Calculated properties

We ran HISS on F on C's site in C (Fd-3m) (net spin 2 μB at charge -1 and 1 μB at charge -2) (remark: such values missed their lab check) and found that its vertical emission energy if radiative (electron capture at charge -1) is 0.25 eV, its vertical photoionization energy (electron release from charge -2) is 0.56 eV, its vertical emission energy if radiative (hole capture at charge -2) is 5.46 eV and its vertical photoionization energy (hole release from charge -1) is 5.77 eV.
When RuAl (Pm-3m) (under a constant hydrostatic pressure of 8 GPa, in tension along [100], other stresses relaxed, stress and strain counted from the hydrostatic state) is calculated with r²SCAN, the transverse strain (along [010], at 15% tensile strain) is -4.1 %, the transverse strain (along [010], at 16.3% tensile strain) is -4.5 %, the transverse strain (along [010], at 17.5% tensile strain) is -4.9 %, the transverse strain (along [010], at 18.1% tensile strain) is -5.1 %, the transverse strain (along [010], at 18.8% tensile strain) is -5.4 % and the transverse strain (along [010], at 20% tensile strain) is -5.9 %.
We ran ωB97X-D3(BJ) on gaseous SbOCl⁺ (doublet, cation of: chlorooxoantimony) and found that its zero-point energy is 0.081 eV.
We ran r²SCAN on the 96 O atoms in reduced-density amorphous InGaZnO4 (ρ = 4.75 g cm⁻³) (defect-free, quenched sample 1) (remark: such values missed their lab check; a learned potential made the glass) and found that its mean size of the quadrupole coupling C_Q of ¹⁷O (over all) is 4.27 MHz, its mean size of the quadrupole coupling C_Q of ¹⁷O (over the 71 bonded to 3 metals) is 4.77 MHz and its mean size of the quadrupole coupling C_Q of ¹⁷O (over the 25 bonded to 4 metals) is 2.85 MHz.
We ran ωB97M-V//ωB97X-D3(BJ) on the gas-phase dissociation IrMeF2⁺ → IrMeF⁺ (rearranged) + F (remark: not checked against measurements) and found that its dissociation energy at 0 K is 3.38 eV.
When carbon on the silicon site complexed with an oxygen monovacancy in low quartz (SiO2) (charge -2, atom: O with 1 C at 1.45 Å and 1 Si at 1.61 Å, 1.3 Å from the defect) is calculated with r²SCAN, the Bader charge of O (ground state) is -1.38 e and the change in the Bader charge of O (from the perfect crystal) is 0.24 e.
We ran ωB97M-V//ωB97X-D3(BJ) on the gas-phase dissociative ionization e⁻ + IrCp(chd) → Ir(chd)⁺ + Cp + 2 e⁻ (chd: 1,3-cyclohexadiene) (remark: not checked against measurements) and found that its thermochemical threshold energy at 0 K is 11.54 eV.
We ran r²SCAN+rVV10//rev-vdW-DF2 on MoO2Br2(ads) on NH-precovered Mo(110) with a NH areal density of 10.7 × 10^14 cm⁻² (1.12 nm² cell) (remark: the same calculation in rev-vdW-DF2 missed its lab check on clean surfaces; the layer rearranges into a higher form than its reference, and a lower one may exist; it may split as it lands) and found that its change in adsorption energy from the clean surface (positive if weaker) is 2.78 eV.
When the reaction [C2H5O]* + Ru(dmbd)(CO)3 → [C2H5O]Ru(dmbd)(CO)2* + CO (Ru(dmbd)(CO)3 = tricarbonyl(2,3-dimethylbutadiene)ruthenium) at a full inhibitor layer of ethanol (bound by EtOH → C2H5O* + ½ H2; 5.7 per nm²), less one molecule per cell, on clean Ru(0001) (1.57 nm² cell) is calculated with r²SCAN+rVV10 (remark: not checked against measurements; the top may be a constrained point on the way into the layer), the transition-state energy (relative to the separated reactants) is 0.57 eV.
When the gas-phase dissociative ionization e⁻ + SiCl2(OEt) → SiCl2⁺ + OEt + 2 e⁻ is calculated with CCSD(T)//ωB97X-D3(BJ) (remark: not checked against measurements; a structure keeps a stray imaginary mode), the thermochemical threshold energy at 0 K is 12.69 eV.
When Cl/Ge(100), coverage 4.7 Cl nm⁻², adsorbed on the clean p(2×2) buckled-dimer reconstruction (1.28 nm² cell) is calculated with RPBE//r²SCAN+rVV10 (remark: r2SCAN+rVV10 missed its lab check on level shifts), the shift of the vacuum level from the unmodified surface (against the potential deep in the slab) is 1.21 eV.
We ran r²SCAN on ZnO (space group P63mc) doped with 1.2×10²¹ cm⁻³ In (2.78% of the Zn sublattice) (periodic array of neutral dopants, at the undoped r2SCAN lattice) (remark: not checked against measurements) and found that its change from spin-orbit coupling in the Fermi level's depth in the band (undoped host with as many electrons in rigid bands) is 0.001 eV.
When germanium on the silicon site complexed with a silicon monovacancy in 4H-SiC (in the lowest form on its migration path) is calculated with HSE (remark: a rival form or path lies close; the pair may not be bound; not checked against measurements), the relaxation volume (charge -2, Fermi level at the valence band top) is 6.6 Å³ and the relaxation volume (charge -2, Fermi level at the conduction band bottom) is 5.8 Å³.
When vacancy-compensated antipolar Pbca-Hf0.5Zr0.5O2 (12.5 cation% Y, 6.25 cation% Ti, 3.12% of O sites vacant) (stress-free, one quasi-random Hf13Zr13Y4Ti2O62 cell) is calculated with GGA-PBEsol (remark: not checked against measurements), the energy relative to the polar Pca21 phase is -5.9 meV per formula unit.
We ran HSE06 on r²SCAN+rVV10 geometries on a substrate-free ZrO2 film 6 cation layers thick, cut parallel to the (010) plane of the monoclinic P21/c crystal (in-plane lattice relaxed, with areas as cut, bare) (remark: not checked against measurements) and found that its surface energy (mean of both faces) is 1.2 J/m², its energy relative to the bulk monoclinic (P21/c) phase is 346.3 meV per cation and its magnitude of the difference between its faces' vacuum levels is 0.00 eV.
When the gas-phase dissociative electron attachment e⁻ + AlMe(dmae) → Al(dmae) + CH3⁻ (dmae: 2-dimethylaminoethoxo) is calculated with PBE0-D3(BJ)//ωB97X-D3(BJ) (remark: not checked against measurements), the thermochemical threshold energy at 0 K is 1.96 eV.
We ran PBE0-D3(BJ)/SMD//B3LYP-D4 on the Si–N bond-breaking reaction between HF and Si(NH2)(OH)2-NHSiH3 (silicon nitride in the cluster approximation) under aqueous conditions (3 further explicit waters, etchant at 1 mol/L, associative path) (remark: this method missed its lab check) and found that its Gibbs energy of the reactant complex relative to the separated reactants (25 °C) is -7.7 kJ/mol, its Gibbs energy of the first transition state relative to the separated reactants (Si-F forms, 25 °C) is 20.6 kJ/mol, its Gibbs energy of the first intermediate relative to the separated reactants (adduct, 25 °C) is -42.0 kJ/mol, its Gibbs energy of the second intermediate relative to the separated reactants (adduct, 25 °C) is 10.2 kJ/mol, its Gibbs energy of the third intermediate relative to the separated reactants (adduct, 25 °C) is -7.3 kJ/mol and its Gibbs energy of the fourth transition state relative to the separated reactants (Si-N breaks, 25 °C) is 1.9 kJ/mol.
When gaseous LaCl2I (name: dichloroiodolanthanum) is calculated with binary-encounter-Bethe (BEB) theory on Hartree-Fock orbitals with an ωB97M-V threshold (remark: not checked against measurements; Hartree-Fock's electronic state may differ from DFT's), the total electron-impact ionization cross section at 70 eV is 16.2 Å², the total electron-impact ionization cross section at 100 eV is 15.2 Å², the total electron-impact ionization cross section at 200 eV is 11.4 Å², the total electron-impact ionization cross section at 500 eV is 6.43 Å² and the total electron-impact ionization cross section at 1000 eV is 3.83 Å².
When the reactant complex of the gas-phase oxidative addition Ir(EtCp) + HI → IrH(EtCp)I (triplet) is calculated with ωB97M-V//ωB97X-D3(BJ) (remark: not checked against measurements; strong spin-orbit coupling is left out), the enthalpy at 298 K relative to the separated reactants is -119.7 kJ/mol.
We ran r²SCAN with HSE06 band edges on a tungsten interstitial defect in cubic Dy2O3 (remark: a lower state may be missing; spin-orbit coupling matters here, and is left out; less sure for a partly filled d or f shell; an unsure finite-size correction; a charge may not be stable; the host's gap may be too narrow) and found that its transition level above valence band (+5/+4) is 1.85 eV, its transition level below conduction band (+5/+4) is 3.60 eV, its transition level above valence band (+4/+3) is 1.91 eV, its transition level below conduction band (+4/+3) is 3.54 eV, its transition level above valence band (+3/+2) is 3.13 eV and its transition level below conduction band (+3/+2) is 2.32 eV.
When Co in an interstitial site at the intrinsic (111) stacking fault in Si (Fd-3m) (charge +1) is calculated with HSE06 on r²SCAN geometries (remark: not checked against measurements), the segregation energy (on the lowest site in the fault, negative if bound) is 0.308 eV and the segregation energy (on the lowest site near the fault, negative if bound) is -0.006 eV.
When gaseous Mo(cod) (name: (1,5-cyclooctadiene)molybdenum) is calculated with ωB97M-V//ωB97X-D3(BJ) (remark: the singlet is spin-contaminated, so the true gap is probably about twice this), the electronic energy of the singlet relative to the triplet is 0.23 eV.
When an In atom (with a share of the trapped electrons; neighbours O at 2.07, 2.14, 2.16 and 2.21 Å; nearest metal Ga at 2.68 Å; 2.1 Å from the defect) at an O vacancy holding one H (charge -1; as H on metal; the missing O was bonded to 1 In and 2 Ga; nearest metals Ga at 1.8 Å, Ga at 1.8 Å, In at 2.1 Å, Ga at 3.6 Å and Ga at 3.6 Å) in amorphous In-Ga-Zn oxide (In:Ga:Zn = 2:3:1) is calculated with r²SCAN ΔSCF (remark: not checked against measurements; a learned potential made the glass; it may ionize in a larger cell; metals trap two of the electrons, and in HSE06 such forms are almost never as stable as charge +1; without the cell's charged background, about 0.2 eV higher per unit of positive charge), the core-level In 3d binding-energy shift (relative to its element's mean in the defect-free film) is -0.58 eV.
We ran r²SCAN + Landauer transport on Zn solute at the Σ9 (221)[1-10] STGB in fcc Cu (substituting for Cu, 2.61 solute atoms per nm²) (remark: this method missed its lab check on pure metals' clean boundaries; may not be converged) and found that its specific resistance added to the clean boundary's is -0.001 fΩ m², its specific resistance is 0.249 fΩ m², its mean electron reflection probability is 22.1 % and its Landauer conductance per area is 0.8888 ×10¹⁵ S/m².